When CrIr [Cmmm] is calculated with BEEF-vdW, the density of states within about 0.2 eV of the Fermi energy is 1.016 states/eV per atom and the ⟨vF⟩ is 2.788 10⁵ m/s.

We ran r2SCAN on the RuPtNi2(110) surface [P4/mmm] (7.4-Å-thick slab) and found that its density of states within about 0.2 eV of the Fermi energy is 1.406 states/eV per atom.